Calculated properties

## Ag$_{3}$VSe$_{4}$ (P$\bar{4}$3m, No. 215)
DD-r²SCANH with spin-orbit coupling results
calculated band gap: 1.80 eV

## BaSr11Fe8O24 (P4mm), interstitial O
r²SCAN+U results
V(host + one O atom) − V(host): 0.1 Å^3
change in total magnetization of the cell upon insertion of one O atom: 0.99 Bohr magnetons
unsigned volume change induced by one extra oxygen atom: 0.1 Å^3

## W$_{2}$Cu (I4/mcm, No. 140)
r²SCAN results
ΔH$_{f}$: 0.40 eV per atom

## Sr$_{3}$As$_{4}$ (Fdd2, No. 43)
DD-RSH-CAM with spin-orbit coupling results
calculated smallest vertical gap relative to the band gap E$_{g}$, both from DD-RSH-CAM: 0.25 eV